First-principles data

formula & case & method & remark & result \\
\hline
HfF$_4$ (amorphous) & reaction Hf(OCH3)* + F* + CH3OH(g) → Hf(OCH3)2* + HF(g) at a top Hf atom (originally bonded to 6 F), cell area 1.39 nm² & RPBE//r2SCAN+rVV10 & not checked against measurements; one site of one small amorphous model & ΔE$_{uptake}$ of the ligand 0.41 eV \\
O-precovered Ru(0001) (0.25 ML, hcp sites, 2×2) & surface Ru atom (bonded to H, O and 9 Ru; 1.2 Å below the adsorbate-free surface's top heavy atom; one of 2 alike) beside reacted SiH2I2 (split into HISi (on O and Ru), H (on Ru) and I (on Ru)), coverage 0.99 × 10¹⁴ cm⁻² & r2SCAN ΔSCF on r2SCAN+rVV10 geometries & its lab check passed, but had no case like this; other products may be lower & Ru 3d5/2 core-level binding energy relative to E$_F$ (calibrated against one experimental peak) 280.02 eV; ΔE$_B$(Ru 3d5/2) relative to the substrate line 0.02 eV; Ru 3d5/2 XPS shift due to initial-state effects, measured from the substrate's own peak 0.12 eV; screening component of the substrate-referenced ruthenium 3d5/2 binding-energy shift -0.10 eV \\
amorphous InGaZnO4 of low density (5.24 g/cm³) & O atom (neighbours Zn at 1.87 Å (which has 3 O), Zn at 1.98 Å (4 O), Zn at 2.08 Å (4 O), In at 2.20 Å (3 O); 2.55 Å from the defect) at an O vacancy (charge 0; the missing O was bonded to 3 In and 1 Zn; nearest metals In at 1.5 Å, In at 2.0 Å, Zn at 2.8 Å, In at 2.8 Å and In at 3.3 Å) & r²SCAN & such values missed their lab check; a learned potential made the glass & ¹⁷O quadrupolar coupling constant C_Q -2.24 MHz; asymmetry parameter η of the electric field gradient tensor 0.79 \\
Si(100)-(2×1), with one H on each dimer atom & etch step (*O)(*Si)(*SiH)SiF + HF(g) + H2O(g) → (*O)(*Si)SiF2 + *SiH2 + H2O(g) (HF breaking the Si-Si dimer bond, with H2O as the proton's relay; O inserted in one of its back bonds), 1.18 nm² cell & HSE06-D3(BJ)//r2SCAN+rVV10 & r2SCAN+rVV10 missed its lab check on barriers & activation energy from the adsorbed state 1.09 eV; transition state energy with respect to the separated reactants 0.28 eV; reverse activation energy from the adsorbed products 2.22 eV \\
H$_2$S adsorption complex on hydroxylated m-HfO$_2$($\bar{1}$11) (2.3 terminal OH/nm², 2.3 bridging OH/nm², 2.3 H$_2$O/nm²) & undissociated, 0.76 molecules/nm² & RPBE-D3//r2SCAN+rVV10 & not checked against measurements; at best metastable, as a reacted form is lower in r2SCAN+rVV10 & adsorption energy, negative when adsorption is favourable -0.52 eV \\
pristine (100) surface of TiN & reaction [C4H12NSi]* + Mo(NtBu)2(NMe2)2 → NMe2* + [C4H12NSi]Mo(NtBu)2(NMe2)* (Mo(NtBu)2(NMe2)2 = bis(tert-butylimido)bis(dimethylamido)molybdenum) at a full inhibitor layer of bis(dimethylamino)dimethylsilane (bound by SiMe2(NMe2)2 → SiC4H12N* + C2H6N*; 1.1 per nm²), supercell area of 1.78 nm² & r2SCAN+rVV10 & its electronic state is in doubt & partial charge of the reacting Ti atom at the transition state from Bader analysis 1.91 e; partial charge of the reacting Mo atom at the transition state from Bader analysis 2.01 e \\
GaN & complex of a Ga vacancy and an As atom occupying a N lattice site, q = -2, S = 1/2, approximate Cs symmetry & HSE06 & - & integrated spin density summed over all As sites 0.35 electrons; integrated spin density summed over all Ga sites 0.16 electrons; integrated spin density summed over all N sites 0.49 electrons \\
amorphous Ga-Zn-O with Ga:Zn = 5:1 & Ga atom (bonded to 5 O; 3.66 Å from the defect) at interstitial H (charge +1; as a hydroxyl; nearest metals Zn at 2.4 Å, Ga at 2.6 Å, Ga at 2.6 Å, Zn at 2.8 Å and Zn at 2.8 Å) & r²SCAN & not checked against measurements; a learned potential made the glass; without the cell's charged background, about 0.2 eV higher per unit of positive charge; with the core hole its sign may differ & initial-state Ga 1s binding energy relative to the average for gallium in the defect-free film -0.09 eV; defect-induced initial-state shift in the Ga 1s binding energy of the same atom 0.23 eV \\